ScTi3As2 (space group I4mm), neutral scandium vacancy, 30-atom supercell, referenced to the pure elements; PET-OMat-S (machine-learned potential); defect formation energy 2.89 eV
CaMg2P2O8 (space group P-3), (10-11) slab, thickness t = 7.7 Å; BEEF-vdW; EA 2.53 eV